Calculated properties

compound & symmetry & system & method & ionisation energy (DD-RSH-CAM) [eV] & electron affinity χ calculated with DD-RSH-CAM [eV] \\
\hline
Mg2PN3 & Cmc21 & (100) surface, atoms: as cut & DD-RSH-CAM, as a correction to r2SCAN+rVV10 & 4.16 & -1.90 \\
ordered Mg0.8Cd0.2S & I4/m & (001)-oriented surface, atoms: as cut & DD-RSH-CAM, as a correction to r2SCAN & 5.59 & 1.94 \\